{"compound": "clean Cu(100)", "system": "surface Cu atom (bonded to 8 Cu, and to N of the adsorbate; 0.1 Å above the adsorbate-free surface's top heavy atom; one of 2 alike) beside intact adsorbed NH2, adsorbed at a surface density of 0.99 × 10¹⁴ per cm²", "method": "r2SCAN+rVV10", "min. Cu-Cu bond distance [angstrom]": 2.48, "Cu-Cu bond length (max) [angstrom]": 2.64, "d(Cu–N_ads) [angstrom]": 1.94}